Relaxed structures from a DFT study of the reaction SiH3CH3* → CH3* + SiH3* on Si-terminated tetragonal MoSi2(112) precovered with 3.6 (Cp) per nm²

They can include metastable forms and reference structures, such as a clean host or a free molecule. Learned potentials proposed many of the starting structures, and made any amorphous part.

A slab (C30H30Mo32Si80), relaxed in rev-vdW-DF2 with the first 64 atoms held:
172
Lattice="12.8556 0 0 -0.0108 12.8556 0 0 0 27.5" pbc="T T F"
Si 0.033 0.033 6
Si 6.461 0.033 6
Si 3.244 3.247 6
Si 9.672 3.247 6
Si 0.028 6.461 6
Si 6.456 6.461 6
Si 3.239 9.675 6
Si 9.667 9.675 6
Si 4.03 0.817 6.673
Si 10.458 0.817 6.673
Si 0.814 4.031 6.673
Si 7.242 4.031 6.673
Si 4.025 7.245 6.673
Si 10.453 7.245 6.673
Si 0.808 10.459 6.673
Si 7.236 10.459 6.673
Mo 1.63 1.631 7.321
Mo 8.058 1.631 7.321
Mo 4.841 4.845 7.321
Mo 11.269 4.845 7.321
Mo 1.624 8.059 7.321
Mo 8.052 8.059 7.321
Mo 4.836 11.273 7.321
Mo 11.263 11.273 7.321
Si 5.657 2.445 7.968
Si 12.085 2.445 7.968
Si 2.44 5.659 7.968
Si 8.868 5.659 7.968
Si 5.652 8.873 7.968
Si 12.079 8.873 7.968
Si 2.435 12.087 7.968
Si 8.863 12.087 7.968
Si 0.015 0.015 8.641
Si 6.443 0.015 8.641
Si 3.226 3.229 8.641
Si 9.654 3.229 8.641
Si 0.01 6.443 8.641
Si 6.438 6.443 8.641
Si 3.221 9.657 8.641
Si 9.649 9.657 8.641
Mo 4.042 0.829 9.289
Mo 10.47 0.829 9.289
Mo 0.826 4.043 9.289
Mo 7.253 4.043 9.289
Mo 4.037 7.257 9.289
Mo 10.465 7.257 9.289
Mo 0.82 10.471 9.289
Mo 7.248 10.471 9.289
Si 1.642 1.643 9.937
Si 8.069 1.643 9.937
Si 4.853 4.857 9.937
Si 11.281 4.857 9.937
Si 1.636 8.071 9.937
Si 8.064 8.071 9.937
Si 4.847 11.285 9.937
Si 11.275 11.285 9.937
Si 5.639 2.427 10.609
Si 12.066 2.427 10.609
Si 2.422 5.641 10.609
Si 8.85 5.641 10.609
Si 5.633 8.855 10.609
Si 12.061 8.855 10.609
Si 2.417 12.069 10.609
Si 8.845 12.069 10.609
Mo 6.439 0.022 11.241
Mo 6.438 6.442 11.243
Mo 3.221 9.662 11.247
Mo 0.018 0.016 11.271
Mo 3.227 3.232 11.259
Mo 9.658 3.228 11.254
Mo 0.013 6.442 11.254
Mo 9.642 9.653 11.266
Si 7.239 4.024 11.839
Si 4.02 7.239 11.837
Si 4.028 0.806 11.879
Si 10.458 0.811 11.871
Si 0.805 4.027 11.874
Si 10.455 7.235 11.87
Si 0.802 10.467 11.874
Si 7.228 10.452 11.859
Si 8.075 1.621 12.741
Si 4.842 4.846 12.718
Si 1.619 8.076 12.728
Si 8.046 8.065 12.749
Si 1.615 1.634 12.758
Si 11.27 4.862 12.776
Si 4.843 11.282 12.762
Si 11.262 11.271 12.77
Mo 5.632 2.413 13.146
Mo 8.832 5.629 13.136
Mo 5.613 8.834 13.13
Mo 12.047 8.843 13.136
Mo 8.826 12.053 13.125
Mo 12.056 2.424 13.15
Mo 2.411 5.63 13.154
Mo 2.411 12.068 13.161
Si 6.447 0.052 13.807
Si 9.697 3.243 13.847
Si 3.22 3.26 13.836
Si 0.018 6.498 13.843
Si 6.452 6.466 13.84
Si 3.241 9.705 13.843
Si 0.036 0.035 13.887
Si 9.641 9.711 13.872
Si 7.204 4.007 14.286
Si 3.969 7.237 14.288
Si 10.401 0.773 14.46
Si 3.894 0.913 14.526
Si 0.672 4.105 14.497
Si 10.239 7.35 14.461
Si 0.823 10.344 14.464
Si 7.07 10.514 14.465
H 5.429 10.756 16.082
H 6.452 1.673 16.331
H 11.336 6.367 16.269
C 6.493 10.536 16.323
H 9.002 0.53 16.42
C 10.096 0.657 16.396
C 0.956 4.055 16.426
C 10.429 7.008 16.35
H 1.156 7.917 16.376
C 0.968 10.193 16.419
C 4.293 0.938 16.454
H 3.133 4.72 16.529
H 1.09 2.968 16.573
C 1.601 8.872 16.647
H 10.677 11.324 16.595
H 4.456 12.716 16.631
H 8.907 5.337 16.676
H 6.259 8.289 16.678
H 12.782 10.322 16.744
C 5.472 1.78 16.791
C 2.114 4.864 16.881
C 10.866 12.355 16.895
H 10.239 2.825 17.032
C 1.933 11.162 16.964
H 1.754 12.229 16.975
C 10.633 1.815 17.135
H 11.646 4.25 17.12
C 9.363 6.248 17.06
H 11.475 8.903 17.051
C 6.582 9.251 17.074
H 7.12 12.606 17.051
C 12.664 4.616 17.19
C 2.834 9.074 17.207
C 3.217 1.495 17.324
C 10.719 8.15 17.253
C 7.06 11.542 17.258
H 2.193 1.133 17.364
C 3.037 10.493 17.412
H 3.563 8.304 17.458
C 5.119 2.707 17.723
C 1.688 5.777 17.796
C 11.801 12.816 17.779
C 11.664 1.397 17.925
H 3.924 10.932 17.87
C 0.256 5.629 17.985
C 3.721 2.52 18.063
H 5.773 3.467 18.15
C 9.105 6.861 18.245
H 2.306 6.509 18.312
C 7.111 9.503 18.3
H 12.538 12.213 18.308
C 9.941 8.046 18.363
C 7.421 10.919 18.411
H 12.279 2.029 18.565
H 12.497 6.243 18.643
H 3.166 3.121 18.78
H 8.387 6.524 18.994
H 7.281 8.768 19.084
H 9.941 8.735 19.207
H 7.867 11.397 19.283
